Computed values

Calculations on a slab model of the monoclinic Hf0.5Zr0.5O2 (-111) surface (P21/c, free-standing, 4 cation layers) (Hf and Zr in alternate planes, bare) with r2SCAN+rVV10 (remark: not checked against measurements; the k-mesh can miss a band edge) yield an electron affinity (from the bulk band edge, mean of both faces) of 2.94 eV.
With one-shot HSE06 on r2SCAN+rVV10 orbitals and geometries, we obtain for a free-standing (010) film of 6 cation layers cut from polar orthorhombic (Pca21) ZrO2 (polar axis c, with 4 H2O taken up on each face per 27 Å² cell) (remark: not checked against measurements; some molecules are loosely bound and turn easily; sensitive to the arrangement of H; the k-mesh can miss a band edge) an electron affinity (from the bulk band edge, face with the higher vacuum level) of 2.87 eV and an electron affinity (from the bulk band edge, face with the lower vacuum level) of 1.42 eV.